Simulation summary

Crystal; Space group; Case; Functional; Result
TaNi6Te2; I4mm; -; r²SCAN; "shear modulus 54 GPa; modulus of elasticity in tension 143 GPa"
strontium germanate (SrGeO3); I4_1/a; -; r²SCAN; "shear modulus 56 GPa; modulus of elasticity in tension 145 GPa"
Ca2Pd2Ga; Immm; -; r²SCAN; "ρ_calc 5.60 g/cm3; formation energy with respect to competing phases 18 meV atom⁻¹; cohesive energy per atom 3.82 eV/atom; density of states at the Fermi energy 0.43 per eV per atom"
lithium nickel vanadate (LiNiVO4); Imma; -; r²SCAN; magnetic moment 0.00 μ_B/atom
PbF3(0001); P-31c; atoms: as cut; r²SCAN+rVV10; "ionization potential (semilocal DFT) 8.80 eV; semilocal EA 5.32 eV"
Pb2UO5; C2/c; -; HSE06+D3; mean atomic volume 16.1 A^3/atom
TiTaC; I4_1md; -; r²SCAN; "shear modulus 99 GPa; modulus of elasticity in tension 256 GPa"
Y3Bi5O12; I2_13; -; r²SCAN+U; B0 67 GPa
CuZr3S6; P31m; -; r²SCAN; enthalpy of formation -1.59 eV/atom
Mg3Al2O6; R-3m; -; r²SCAN; mean atomic volume 10.0 A^3/atom
GeRuO4; Cmmm; -; r²SCAN; "shear modulus 132 GPa; modulus of elasticity in tension 339 GPa"
LiGeB6; Cmce; -; a fit to the RPA's screening (on r²SCAN's bands); screening parameter μ 1.39 Å⁻¹
KLa12Sn2VO24; R3; -; HSE; theoretical Eg^SOC 1.59 eV
Li2Ag4Mg3Cd3F18; P4/mbm; -; r²SCAN+rVV10; magnetic moment 0.00 μ_B/atom
Sr2TaAs3O12; P-31m; -; HSE; enthalpy of formation -2.12 eV/atom
Zn4Ta2O9; P-3c1; carriers: electrons; HSE06 with spin-orbit coupling where it matters, over all directions; effective mass of electrons 0.53 m_e
NaLi6CaCo10Al12; P4mm; -; r²SCAN; magnetic moment 0.00 μ_B/atom
ScMoO3; Pnma; (121) surface; r²SCAN; surface formation energy 1.55 J/m²
ThCd2SiP4; I-42m; -; r²SCAN; "ρ_calc 5.90 g/cm3; formation energy with respect to competing phases 129 meV atom⁻¹; cohesive energy per atom 3.81 eV/atom; density of states at the Fermi energy 0.04 per eV per atom"
CuNbF8; Cmmm; -; r²SCAN+rVV10; mean atomic volume 12.1 A^3/atom
Mg4SnGe11Se24; R3; -; r²SCAN+rVV10; mean atomic volume 24.1 A^3/atom
La2MgSiN4; P2_1/m; -; HSE; "theoretical Eg (direct) 2.19 eV; theoretical Eg^SOC 2.02 eV"
Fe4C13O12S4; P-1; -; G0W0 from r²SCAN; theoretical difference between the direct and fundamental G0W0 band gaps without excitonic effects 0.00 eV
W3C15As2O15; P-1; -; r²SCAN+rVV10; "electron polaron level depth (E_CBM − ε_pol) 1.30 eV; energy gain on self-trapping of an excess electron 0.46 eV"